Calculated properties

| Crystal | Symmetry | Method | Result |
|---|---|---|---|
| TaNI | Pmmn | r2SCAN+rVV10, for the best-conducting or the mean polarisation | lowest plasmon energy for the electric field along the most conductive direction or averaged over directions 2.49 eV |
| CaN$_{8}$ | P4/mmm | DFT (r2SCAN) | calculated E$_{g}$ 0.00 eV |
| AgSb$_{2}$Se$_{3}$I | P2$_{1}$/m | DFT (r2SCAN) | theoretical density 5.77 g/cm3; energy relative to competing phases 27 meV per atom; atomization energy per atom 2.67 eV/atom |
| Pb$_{2}$MgAs$_{2}$ | P-3m1 | r2SCAN+rVV10 | atomic volume 26.4 Å³/atom |
| zircon-type NbBO$_{4}$ | - | r2SCAN with independent particles and HSE06's gap | electronic contribution to the relative permittivity at the independent-particle level 4.99; Abbe number (ν$_{d}$) 27.1; spread of the absorption onset energy E$_{onset}$ between polarisations 0.20 eV; maximum theoretical power conversion efficiency (PCE) of a solar absorber layer 500 nm thick 0.0 %; abs. coeff. (589 nm) 0.00 per μm |
| BeCaK$_{2}$F$_{6}$ | Fm-3m | DFT (r2SCAN) | theoretical density 3.12 g/cm3; energy relative to competing phases 153 meV per atom; atomization energy per atom 4.73 eV/atom |
| GeSb2O5 | Cmc21 | hybrid DFT (HSE06) | calculated lowest direct bandgap 3.62 eV |
| SnPdY | F-43m | a learned potential, quasi-harmonic to first order, on a structure that the potential relaxed and DFT didn't | direction-averaged linear CTE at 300 K (MLIP) 11.1 ppm/°C; mean linear thermal expansion coefficient from 300 to 1000 K predicted by a machine-learning potential 11.4 ppm/°C; average Grüneisen parameter at 300 K from a machine-learning potential 1.80; thermal pressure coefficient αK_T at 300 K (MLIP) 3.08 MPa/K; MLIP-predicted coefficient of thermal expansion α$_{a}$ at 300 K 11.1 ppm/°C; linear thermal expansion coefficient along the b axis at 300 K from a machine-learned potential 11.1 ppm/°C |